Calculated properties

α-cristobalite SiO₂(101) with 4.9 Q³ silanols/nm², C atom (in a molecule with no bond to the surface; bonded to H, 2 C and Mo; one of 12 alike) of intact adsorbed Mo(C6H6)2, 0.61 nm⁻² coverage | PBEsol ΔSCF on r2SCAN+rVV10 geometries (remark: its lab check passed, but had no case like this) | C 1s binding energy (referenced to the vacuum level of the adsorbate-free surface, calibrated to one measured line) 290.14 eV